Simulation summary

- Zn2Pd2Sc (space group C2/m): DFT (r2SCAN) reflectance (λ = 450 nm) 43 %, reflectance (λ = 550 nm) 55 %, reflectance (λ = 633 nm) 60 %, reflectance (λ = 650 nm) 60 %
- Zn3La2Ca2 (space group R-3m): DFT (r2SCAN) reflectance (λ = 450 nm) 52 %, reflectance (λ = 550 nm) 61 %, reflectance (λ = 633 nm) 62 %, reflectance (λ = 650 nm) 60 %
- ScHfZn6 (space group Amm2): DFT (r2SCAN) reflectance (λ = 450 nm) 48 %, reflectance (λ = 550 nm) 55 %, reflectance (λ = 633 nm) 59 %, reflectance (λ = 650 nm) 59 %
- Os2LaSi2 (space group I4/mmm): DFT (r2SCAN) reflectance (λ = 450 nm) 39 %, reflectance (λ = 550 nm) 39 %, reflectance (λ = 633 nm) 35 %, reflectance (λ = 650 nm) 36 %
- Ni7Y3Si2 (space group R-3m): DFT (r2SCAN) reflectance (λ = 450 nm) 46 %, reflectance (λ = 550 nm) 55 %, reflectance (λ = 633 nm) 61 %, reflectance (λ = 650 nm) 60 %
- CuPtScY (space group Amm2): DFT (r2SCAN) reflectance (λ = 450 nm) 44 %, reflectance (λ = 550 nm) 52 %, reflectance (λ = 633 nm) 55 %, reflectance (λ = 650 nm) 58 %
- Hf3Cu4Ge4 (space group Immm): DFT (r2SCAN) reflectance (λ = 450 nm) 50 %, reflectance (λ = 550 nm) 49 %, reflectance (λ = 633 nm) 46 %, reflectance (λ = 650 nm) 46 %
- Ta2Fe5SiB2 (space group P4/mbm): DFT (r2SCAN) reflectance (λ = 450 nm) 53 %, reflectance (λ = 550 nm) 53 %, reflectance (λ = 633 nm) 52 %, reflectance (λ = 650 nm) 52 %
- In2FeLa6 (space group I4/mmm): DFT (r2SCAN) reflectance (λ = 450 nm) 54 %, reflectance (λ = 550 nm) 57 %, reflectance (λ = 633 nm) 54 %, reflectance (λ = 650 nm) 55 %
- Sn4Pd (space group Ccce): DFT (r2SCAN) reflectance (λ = 450 nm) 72 %, reflectance (λ = 550 nm) 72 %, reflectance (λ = 633 nm) 71 %, reflectance (λ = 650 nm) 70 %
- NiBiSe (space group P213): DFT (r2SCAN) reflectance (λ = 450 nm) 56 %, reflectance (λ = 550 nm) 52 %, reflectance (λ = 633 nm) 51 %, reflectance (λ = 650 nm) 51 %
- AuAg2Mg4 (space group R-3m): DFT (r2SCAN) reflectance (λ = 450 nm) 74 %, reflectance (λ = 550 nm) 75 %, reflectance (λ = 633 nm) 74 %, reflectance (λ = 650 nm) 75 %
- Au6La2Sr (space group P6/mmm): DFT (r2SCAN) reflectance (λ = 450 nm) 39 %, reflectance (λ = 550 nm) 49 %, reflectance (λ = 633 nm) 56 %, reflectance (λ = 650 nm) 57 %
- Ni2YGe2 (space group P4/nmm): DFT (r2SCAN) reflectance (λ = 450 nm) 40 %, reflectance (λ = 550 nm) 43 %, reflectance (λ = 633 nm) 53 %, reflectance (λ = 650 nm) 56 %
- MoZrP (space group Pnma): DFT (r2SCAN) reflectance (λ = 450 nm) 50 %, reflectance (λ = 550 nm) 52 %, reflectance (λ = 633 nm) 47 %, reflectance (λ = 650 nm) 47 %
- Mg2TiZn6 (space group P6/mmm): DFT (r2SCAN) reflectance (λ = 450 nm) 67 %, reflectance (λ = 550 nm) 65 %, reflectance (λ = 633 nm) 66 %, reflectance (λ = 650 nm) 67 %
- Cu3PdSr2Sb4 (space group P-4m2): DFT (r2SCAN) reflectance (λ = 450 nm) 43 %, reflectance (λ = 550 nm) 36 %, reflectance (λ = 633 nm) 38 %, reflectance (λ = 650 nm) 40 %
- Mo2Nb2Ta3 (space group R-3m): DFT (r2SCAN) reflectance (λ = 450 nm) 55 %, reflectance (λ = 550 nm) 56 %, reflectance (λ = 633 nm) 58 %, reflectance (λ = 650 nm) 58 %
- Au2Pd6Hf (space group P42/mnm): DFT (r2SCAN) reflectance (λ = 450 nm) 50 %, reflectance (λ = 550 nm) 53 %, reflectance (λ = 633 nm) 57 %, reflectance (λ = 650 nm) 57 %
- Ac2H5 (space group I41/amd): DFT (r2SCAN) reflectance (λ = 450 nm) 15 %, reflectance (λ = 550 nm) 24 %, reflectance (λ = 633 nm) 27 %, reflectance (λ = 650 nm) 27 %
- Sn3CuIr4La2 (space group P-4m2): DFT (r2SCAN) reflectance (λ = 450 nm) 50 %, reflectance (λ = 550 nm) 49 %, reflectance (λ = 633 nm) 54 %, reflectance (λ = 650 nm) 56 %
- NpAuN (space group P4/nmm): DFT (r2SCAN) reflectance (λ = 450 nm) 39 %, reflectance (λ = 550 nm) 42 %, reflectance (λ = 633 nm) 51 %, reflectance (λ = 650 nm) 51 %
- Zr4HfN6 (space group Cmcm): DFT (r2SCAN) reflectance (λ = 450 nm) 23 %, reflectance (λ = 550 nm) 15 %, reflectance (λ = 633 nm) 21 %, reflectance (λ = 650 nm) 26 %
- Ta3FeB7 (space group Cmcm): DFT (r2SCAN) reflectance (λ = 450 nm) 54 %, reflectance (λ = 550 nm) 60 %, reflectance (λ = 633 nm) 62 %, reflectance (λ = 650 nm) 63 %
- Ga3PtRu2 (space group Cmmm): DFT (r2SCAN) reflectance (λ = 450 nm) 44 %, reflectance (λ = 550 nm) 48 %, reflectance (λ = 633 nm) 48 %, reflectance (λ = 650 nm) 48 %
- Ni5Sc (space group P6/mmm): DFT (r2SCAN) reflectance (λ = 450 nm) 58 %, reflectance (λ = 550 nm) 61 %, reflectance (λ = 633 nm) 62 %, reflectance (λ = 650 nm) 62 %
- Ag4In2Ga5 (space group Immm): DFT (r2SCAN) reflectance (λ = 450 nm) 80 %, reflectance (λ = 550 nm) 80 %, reflectance (λ = 633 nm) 81 %, reflectance (λ = 650 nm) 81 %
- Au2Mg8Ge (space group Immm): DFT (r2SCAN) reflectance (λ = 450 nm) 69 %, reflectance (λ = 550 nm) 65 %, reflectance (λ = 633 nm) 58 %, reflectance (λ = 650 nm) 56 %
- PtLa6S5 (space group C2/m): r2SCAN+rVV10 reflectance (λ = 450 nm) 15 %, reflectance (λ = 550 nm) 20 %, reflectance (λ = 633 nm) 52 %, reflectance (λ = 650 nm) 55 %
- Pd5Zr4Ca (space group P4/mmm): DFT (r2SCAN) reflectance (λ = 450 nm) 31 %, reflectance (λ = 550 nm) 49 %, reflectance (λ = 633 nm) 58 %, reflectance (λ = 650 nm) 60 %
- Sc2Mg3Zn3 (space group Pm): DFT (r2SCAN) reflectance (λ = 450 nm) 52 %, reflectance (λ = 550 nm) 55 %, reflectance (λ = 633 nm) 59 %, reflectance (λ = 650 nm) 60 %
- Zn9Cu2Sc (space group P6/mmm): DFT (r2SCAN) reflectance (λ = 450 nm) 64 %, reflectance (λ = 550 nm) 67 %, reflectance (λ = 633 nm) 68 %, reflectance (λ = 650 nm) 68 %